First-principles data

crystal  system  functional  remark  result
gas-phase dissociative ionization e⁻ + RhCp(OH2) → RhCp⁺ + H2O + 2 e⁻  -  CCSD(T)//ωB97X-D3(BJ)  not checked against measurements  thermodynamic threshold (T = 0 K) 7.09 eV
In-Ga-Zn oxide (amorphous, 2:3:1 metal atomic ratio)  Ga atom (bonded to 4 O; 2.42 Å from the defect) at an O vacancy holding two H (charge 0; as two H on metals; the missing O was bonded to 1 In and 2 Ga; nearest metals Ga at 1.8 Å, In at 2.2 Å, Ga at 2.4 Å, Ga at 3.4 Å and Ga at 3.8 Å)  r2SCAN  not checked against measurements; a learned potential made the glass; with the core hole its sign may differ  ΔE_B(Ga 1s, initial state) with respect to the pristine-film Ga average 0.80 eV; ΔE_B(Ga 1s, initial state) with respect to the same site in the defect-free cell 0.36 eV
gas-phase abstraction Ir(Me-amd)(CO)2 + NH2 → Ir(CH3NC(CH3)NCH2)(CO)2 + NH3  Me-amd: N,N'-dimethylacetamidinate  PBE0-D3(BJ)//ωB97X-D3(BJ)  the same calculation in ωB97M-V missed its lab check on activation energies  298 K activation enthalpy for the doublet channel measured from the separated-reactant asymptote -30.1 kJ mol⁻¹
gaseous GaMe(OH)  name: hydroxo(methyl)gallium  binary-encounter-Bethe (BEB) theory on G0W0 levels//ωB97X-D3(BJ)  not checked against measurements  electron ionization (EI) cross-section peak energy 78 eV